r2SCAN gives an O atom (bonded to 2 In and 1 Ga; to 2 In, 1 Ga and 1 Zn without the defect; 1.91 Å from the defect) at an O vacancy (charge +2; the missing O was bonded to 2 In and 2 Ga; nearest metals In at 2.2 Å, Ga at 2.3 Å, Ga at 2.4 Å, In at 2.7 Å and Ga at 3.3 Å) in a-InGaZnO4 (remark: not checked against measurements; a learned potential made the glass; without the cell's charged background, about 0.2 eV higher per unit of positive charge; with the core hole its sign may differ) an initial-state oxygen 1s core-electron binding energy minus its mean value in the film without defects of 0.28 eV and a defect-induced initial-state shift in the O 1s binding energy of the same atom of 0.35 eV.
r2SCAN-D4/SMD//B3LYP-D4 gives Si–O bond scission in aqueous Si(OSiH3)F2-OSiH3, a molecular model of SiO2, by H2O with the aid of H3PO4 (3 additional explicit H₂O, etchant at 1 mol L⁻¹, associative reaction path) (remark: this method missed its lab check) a G_rel of the 3rd TS (H transfer, T = 25 °C, zero at separated reactants) of 34.2 kJ mol⁻¹ and a free energy of adduct intermediate IM3 with respect to the isolated reactants at 25 °C of 38.9 kJ mol⁻¹.
rev-vdW-DF2 gives an interstitial O atom just below the stepped (10-15) surface of ruthenium (O coverage 14.8 atoms/nm² (15 per cell), most weakly bound atom at its most stable site 2.15–4.3 Å below the surface, the rest staying adsorbed) a vibrational wavenumber of O in the frozen host (lowest of its three modes) of 592 cm^-1, a vibrational wavenumber of O in the frozen host (intermediate mode of three) of 609 cm^-1 and a frequency ν of the stiffest of the three localized O modes with the host held fixed of 748 cm^-1.
DLPNO-CCSD(T)/CBS//B3LYP-D4 plus ωB97M-V/SMD solvation with no outer waters gives the equilibrium [SnCl2(H2O)](aq) + Cl⁻(aq) ⇌ [SnCl3]⁻(aq) + H2O (remark: the same calculation in ωB97M-V/SMD missed its lab check; the method's mean absolute error on like measurements is 9.5 log units) a log₁₀ K_bind (25 °C) of 10.0.
LAK on r2SCAN geometries predicts that an In atom (bonded to 5 O; to 6 O without the defect; 3.66 Å from the defect) at an O vacancy (charge 0; the missing O was bonded to 3 In and 1 Zn; nearest metals In at 1.6 Å, Zn at 1.8 Å, In at 2.0 Å, In at 2.9 Å and In at 3.7 Å) in amorphous In-Zn oxide (In:Zn = 2:1) (remark: such values missed their lab check, which had only other elements; a learned potential made the glass; includes a lasting rearrangement of the glass) has a ¹¹⁵In quadrupole coupling C_Q (eQV_zz/h) of -89 MHz.
PBEsol ΔSCF on r2SCAN+rVV10 geometries predicts that a C atom (in a molecule with no bond to the surface; bonded to H, 2 C and Ru; one of 10 alike) of intact adsorbed RuCp2 on hydroxylated α-Al2O3(0001) surface with 15.3 bridging OH groups per nm² (adsorbed at a surface density of 0.73 × 10¹⁴ per cm²) (remark: not checked against measurements) has a core-level C 1s binding-energy shift (relative to C bonded to H, 2 C and Ru in gaseous RuCp2) of -0.90 eV.
rev-vdW-DF2 gives solid Ag4(C6H14PSSe)4 (C6H14PSSe has SMILES CC(C)P(=S)([Se-])C(C)C) (molecular crystal, space group P21/c, 4 formula units per primitive cell, an ordered model of a disordered crystal) a density of 2.175 g/cm³ and a lattice parameter along the unique axis of 16.434 Å.
DD-r2SCAN gives a Mg-vacancy complex in diamond (carbon) (μ_tot(q = -2) = 2 μB, μ_tot(q = -3) = 1 μB) (remark: an unsure charge correction; such values missed their lab check) a 0 K emission peak width (FWHM) for capture of a CBM electron by the -2 charge state of 0.15 eV and an emission linewidth at 0 K for hole capture by the -3 charge state of 0.15 eV.
PBE0-D3(BJ)/SMD//B3LYP-D4 predicts that the aqueous-phase reaction of HF2⁻ and NH4⁺ with the silicon cluster model SiH(OH)2-SiH3 that breaks the Si–Si bond (1 M pre-complexed etchant, +3 explicit H2O, associative route) (remark: this method missed its lab check) has a Gibbs free energy barrier at 25 °C (largest rise from the reactants or any preceding minimum) of 59.9 kJ mol⁻¹ and a log10 of the Eyring rate constant per bond (s⁻¹) at 25 °C and 1 M preassociated etchant of 2.3.
transition-state theory with Eckart tunneling on CCSD(T)//ωB97X-D3(BJ) gives the ligand-exchange pathway from Rh(CH2CHCH2)(CO)2 + GeH4 to RhH(CO)2 + GeH3CH2CHCH2 in the gas phase (remark: not checked against measurements; its basis overbinds saddles with such heavy atoms, so the barrier is probably too low) a log₁₀ of the second-order rate constant (cm³ molecule⁻¹ s⁻¹) in the infinite-pressure limit at 100 °C of -24.9, a log₁₀ of the second-order rate constant (cm³ molecule⁻¹ s⁻¹) in the infinite-pressure limit at 200 °C of -21.2, a log₁₀ of the second-order rate constant (cm³ molecule⁻¹ s⁻¹) in the infinite-pressure limit at 300 °C of -19.6 and a log₁₀ of the second-order rate constant (cm³ molecule⁻¹ s⁻¹) in the infinite-pressure limit at 400 °C of -18.7.
PBE0-D3(BJ) on r2SCAN+rVV10 geometries gives the reaction P=O + HCl → P(Cl)-OH of one molecule with one P=O bond in phosphosilicate glass with one P to eight Si (modelled as Si32P4O74) (at the bond with the lowest transition state found) (remark: barely checked against measurements; the glass is a bond-switching model; probably about 0.2 eV too low, to judge by coupled cluster on molecules) an Ea (from the molecule's lowest state next to the bond) of 1.15 eV.
r2SCAN+rVV10 gives the band of the wag of CH2 bonded to C and Si (mixed with the bend of NH bonded to two Si; one mode per cell) at the reacting site after the step N-H* + Si(nPr)(OMe)3 → N-Si(nPr)(OMe)2* + MeOH on β-Si3N4(0001) with 6.0 NH2 and 6.0 NH per nm² (1.5 nm² cell) (remark: such values missed their lab check in r2SCAN+rVV10; the product may have lower forms) a harmonic vibrational wavenumber ν̃ of 1214 cm^-1.